Simulation summary

Formula & Case & Theory & Remark & (0/-1) charge transition level above the VBM of monoclinic HfO2 [eV] & (-1/-2) charge transition level above the VBM of monoclinic HfO2 [eV] \\
\hline
O interstitial near the m-HfO2(001)/a-SiO2 interface & 2.1 Å into the monoclinic HfO2 from interface 1, bonded to 1 O at charge +2, bonded to 1 Hf + 2 Si at charge -2 & r2SCAN & one site in one model; a metastable level in HSE06; includes a wider rearrangement of the stack; the defect moves or rebonds away from this site; not converged with the cell's size; the same calculation in HSE06 missed its lab check & 1.73 & 1.28 \\